Computed values

We ran DFT-PBE on a (110)-oriented GeCo surface in Pm-3m (4.1 Å film) and found that its work function is 4.75 eV.
We ran DFT-PBE on neutral C<sub>i</sub> in CuAl<sub>2</sub> in C2/m (36-atom cell) and found that its largest shift of a host atom is 0.202 Å.
When a nanosheet of MnCdCl<sub>4</sub> in C2/m (1 layer) is calculated with DFT (LDA), the ionization energy is 6.46 eV.
When Bi substituting for Ge in GeSi7 in Amm2 (1 in 4) is calculated with MACE-MPA-0 (machine-learned potential), the substitution energy is 1.32 eV.
We ran DFT-PBE on a (10-10) slab of fully lithiated graphite (LiC<sub>6</sub>) (11.2 Å film) and found that its density of states within about 0.2 eV of the Fermi level is 0.283 states/eV per atom.
When a (001)-oriented silicon-II surface (22.4 Å film) is calculated with DFT-r2SCAN, the density of states within about 0.2 eV of the Fermi level is 0.343 states/eV per atom.
We ran DFT-PBEsol on CoNiSi4 in C2/m and found that its volume is 12.6 Å³/atom.
We ran PET-OMAD-S (machine-learned potential) on Ga<sub>2</sub>In<sub>3</sub>P<sub>5</sub> in I-4m2 and found that its energy of formation is -0.26 eV/atom.
We ran DFT (LDA) on the (11-20) surface of θ-TaN in P-6m2 (8.8 Å film) (remark: doubtful: it includes the strain energy of another functional's geometry) and found that its surface energy is 3.88 J/m2.
We ran DFT-r2SCAN on a (010)-oriented TlAgSe surface in Pnma (9.2 Å film) and found that its ionization energy is 4.97 eV.
We ran LDA+SOC on a (010)-oriented PtRu<sub>2</sub> surface in Immm (3.8 Å film) and found that its density of states within about 0.2 eV of the Fermi level is 1.830 states/eV per atom.
We ran PET-MAD-S 1.6 (machine-learned potential) on a (11-20)-oriented Al<sub>2</sub>GaAs<sub>2</sub>P surface in P3m1 (7.9 Å film) and found that its surface energy is 0.82 J/m2.